ligand-exchange equilibrium [SiO(OH)3]⁻ + C3H4O4 ⇌ [Si(C3H2O4)(OH)3]⁻ + H2O in water, ligand, in any protonation state: malonate; PBE0-D3(BJ)/SMD//B3LYP-D4 with no outer waters (remark: not checked against measurements, and ωB97M-V/SMD's mean absolute error on binding constants is 8.1 log units); log10(Keq) at T = 25 °C 6.4
the aqueous equilibrium [MoO3(OH)]⁻ + H4SiO4 ⇌ [MoO3(H3SiO4)]⁻ + H2O, ligand, in any protonation state: silicate; LC-ωPBE-D3(BJ)/SMD//B3LYP-D4 with no outer waters (remark: not checked against measurements, and ωB97M-V/SMD's mean absolute error on binding constants is 8.1 log units); log10(Keq) at T = 25 °C 1.4
reaction [Hf(O2)(OH)4(H2O)]²⁻ + H2O2 ⇌ [Hf(HO2)(O2)(OH)3(H2O)]²⁻ + H2O in aqueous solution, ligand, in any protonation state: peroxide; ωB97M-V/SMD//B3LYP-D4 with no outer waters (remark: not checked against measurements, and ωB97M-V/SMD's mean absolute error on binding constants is 8.1 log units); log10(Keq) at T = 25 °C 2.3; ΔG° of reaction at 25 °C -12.9 kJ/mol
reaction [Ti(OH)4(H2O)2] + C4H7NO4 ⇌ [Ti(C4H6NO4)(OH)3(H2O)] + 2 H2O in aqueous solution, ligand, in any protonation state: L-aspartate; PBE0-D3(BJ)/SMD//B3LYP-D4 with no outer waters (remark: not checked against measurements, and ωB97M-V/SMD's mean absolute error on binding constants is 8.1 log units); log10(Keq) at T = 25 °C 6.5
the aqueous equilibrium [Ge(OH)5]⁻ + C4H6O6 ⇌ [Ge(C4H4O6)(OH)3(H2O)]⁻ + H2O, ligand, in any protonation state: L-tartrate; r2SCAN-D4/SMD//B3LYP-D4 with 12 explicit outer waters (remark: not checked against measurements, and ωB97M-V/SMD's mean absolute error on binding constants is 1.8 log units); log10(Keq) at T = 25 °C 12.1
uptake of H⁺ and Cl⁻ ions by the [SbCl(OH)3]⁻ anion in aqueous medium to form [SbCl2(OH)2]⁻ plus H2O; ωB97M-V/C-PCM//B3LYP-D4 with no outer waters and a literature proton hydration energy (remark: not checked against measurements, and ωB97M-V/SMD's mean absolute error on binding constants is 8.1 log units); log10(Keq) at T = 25 °C 4.9
the aqueous equilibrium [AsO2(OH)2]⁻ + C4H6O6 ⇌ [As(C4H3O6)(OH)3]⁻ + H2O, ligand, in any protonation state: L-tartrate; ωB97M-V/SMD//B3LYP-D4 with 12 explicit outer waters (remark: not checked against measurements, and ωB97M-V/SMD's mean absolute error on binding constants is 1.8 log units); log10(Keq) at T = 25 °C -0.6; ΔG° of reaction at 25 °C 3.6 kJ/mol
formation of [Zr(NO2)(OH)3(H2O)2] and H2O from [Zr(OH)4(H2O)2] and HNO2 in aqueous solution, ligand, in any protonation state: nitrite; ωB97M-V/SMD//B3LYP-D4 with 12 explicit outer waters plus a DLPNO-CCSD(T) correction found without them (remark: not checked against measurements, and ωB97M-V/SMD's mean absolute error on binding constants is 1.8 log units); log10(Keq) at T = 25 °C 4.0
formation of [B(C2H3O2)(OH)2] and H2O from [B(OH)3] and C2H4O2 in aqueous solution, ligand, in any protonation state: acetate; DLPNO-CCSD(T)/CBS//B3LYP-D4 plus ωB97M-V/SMD solvation with no outer waters (remark: not checked against measurements, and ωB97M-V/SMD's mean absolute error on binding constants is 8.1 log units); log10(Keq) at T = 25 °C -4.9
ligand exchange reaction [TiO(H2O)5]²⁺ + C4H6O6 → [TiO(C4H6O6)(H2O)4]²⁺ + H2O in water, ligand, in any protonation state: L-tartrate; PBE0-D3(BJ)/SMD//B3LYP-D4 with 12 explicit outer waters (remark: not checked against measurements, and ωB97M-V/SMD's mean absolute error on binding constants is 1.8 log units); log10(Keq) at T = 25 °C 0.8
reaction [NbO(OH)3(H2O)2] + C2H8O7P2 ⇌ [NbO(C2H6O7P2)(OH)(H2O)2] + 2 H2O in aqueous solution, ligand, in any protonation state: 1-hydroxyethane-1,1-diphosphonate; r2SCAN-D4/SMD//B3LYP-D4 with 12 explicit outer waters (remark: not checked against measurements, and ωB97M-V/SMD's mean absolute error on binding constants is 1.8 log units; a species often fell apart among outer waters); log10(Keq) at T = 25 °C 7.9
ligand exchange reaction [TiO(H2O)5]²⁺ + C2H5NO2 → [TiO(C2H5NO2)(H2O)4]²⁺ + H2O in water, ligand, in any protonation state: glycinate; ωB97M-V/SMD//B3LYP-D4 with 12 explicit outer waters plus a DLPNO-CCSD(T) correction found without them (remark: not checked against measurements, and ωB97M-V/SMD's mean absolute error on binding constants is 1.8 log units); log10(Keq) at T = 25 °C 2.1
ligand-exchange equilibrium [GeF4(OH)(H2O)]⁻ + HF ⇌ [GeF5(H2O)]⁻ + H2O in water; r2SCAN-D4/SMD//B3LYP-D4 with 12 explicit outer waters (remark: not checked against measurements, and ωB97M-V/SMD's mean absolute error on binding constants is 1.8 log units); log10(Keq) at T = 25 °C 3.3
formation of [MoO2(C3H3O4)2(H2O)] and H2O from [MoO2(C3H3O4)(OH)(H2O)] and C3H4O4 in aqueous solution, ligand, in any protonation state: malonate; r2SCAN-D4/SMD//B3LYP-D4 with 12 explicit outer waters (remark: not checked against measurements, and ωB97M-V/SMD's mean absolute error on binding constants is 1.8 log units; a species often fell apart among outer waters); log10(Keq) at T = 25 °C -1.3
conversion of [MoO2(OH)2(H2O)] to [MoO2(H3SiO4)(OH)(H2O)2] by uptake of one H4SiO4 molecule in water, ligand, in any protonation state: silicate; r2SCAN-D4/SMD//B3LYP-D4 with no outer waters (remark: not checked against measurements, and ωB97M-V/SMD's mean absolute error on binding constants is 8.1 log units); log10(Keq) at T = 25 °C -0.3
aqueous equilibrium [WO4]²⁻ + H3PO4 + H2O ⇌ [WO2(HPO4)(OH)2(H2O)]²⁻, ligand, in any protonation state: phosphate; LC-ωPBE-D3(BJ)/SMD//B3LYP-D4 with no outer waters (remark: not checked against measurements, and ωB97M-V/SMD's mean absolute error on binding constants is 8.1 log units); log10(Keq) at T = 25 °C 9.6
formation of [ZrF4(H2O)4] and H2O from [ZrF3(OH)(H2O)4] and HF in aqueous solution; PBE0-D3(BJ)/SMD//B3LYP-D4 with 12 explicit outer waters (remark: not checked against measurements, and ωB97M-V/SMD's mean absolute error on binding constants is 1.8 log units); log10(Keq) at T = 25 °C 8.1
ligand-exchange equilibrium [Ge(OH)5]⁻ + C2H5NO2 ⇌ [Ge(C2H4NO2)(OH)4]⁻ + H2O in water, ligand, in any protonation state: glycinate; ωB97M-V/SMD//B3LYP-D4 with 12 explicit outer waters (remark: not checked against measurements, and ωB97M-V/SMD's mean absolute error on binding constants is 1.8 log units); log10(Keq) at T = 25 °C 5.3; ΔG° of reaction at 25 °C -30.0 kJ/mol
the aqueous equilibrium [VO2(H2O)4]⁺ + Cl⁻ + H⁺ ⇌ [VOCl(OH)(H2O)3]⁺ + H2O; PBE0-D3(BJ)/SMD//B3LYP-D4 with no outer waters and a literature proton hydration energy (remark: not checked against measurements, and ωB97M-V/SMD's mean absolute error on binding constants is 8.1 log units); log10(Keq) at T = 25 °C 4.7
the aqueous equilibrium [SnF4(OH)2]²⁻ + HF ⇌ [SnF5(OH)]²⁻ + H2O; r2SCAN-D4/SMD//B3LYP-D4 with no outer waters (remark: not checked against measurements, and ωB97M-V/SMD's mean absolute error on binding constants is 8.1 log units); log10(Keq) at T = 25 °C 9.2
the aqueous equilibrium [Sn(OH)4(H2O)2] + HSO4⁻ + H⁺ ⇌ [Sn(SO4)(OH)2(H2O)3] + H2O, ligand, in any protonation state: sulfate; PBE0-D3(BJ)/SMD//B3LYP-D4 with 12 explicit outer waters (remark: not checked against measurements, and ωB97M-V/SMD's mean absolute error on binding constants is 1.8 log units); log10(Keq) at T = 25 °C 4.0
formation of [Si(C2H4NO2)(OH)3] and H2O from [Si(OH)4] and C2H5NO2 in aqueous solution, ligand, in any protonation state: acetohydroxamate; ωB97M-V/SMD//B3LYP-D4 with 12 explicit outer waters plus a DLPNO-CCSD(T) correction found without them (remark: not checked against measurements, and ωB97M-V/SMD's mean absolute error on binding constants is 1.8 log units); log10(Keq) at T = 25 °C -1.6
formation of [Zr(H3SiO4)(OH)3(H2O)2] and H2O from [Zr(OH)4(H2O)2] and H4SiO4 in aqueous solution, ligand, in any protonation state: silicate; LC-ωPBE-D3(BJ)/SMD//B3LYP-D4 with no outer waters (remark: not checked against measurements, and ωB97M-V/SMD's mean absolute error on binding constants is 8.1 log units); log10(Keq) at T = 25 °C 4.9
aqueous equilibrium [MoO3(OH)]⁻ + HF ⇌ [MoO3F(H2O)]⁻; ωB97M-V/C-PCM//B3LYP-D4 with no outer waters (remark: not checked against measurements, and ωB97M-V/SMD's mean absolute error on binding constants is 8.1 log units); log10(Keq) at T = 25 °C 3.3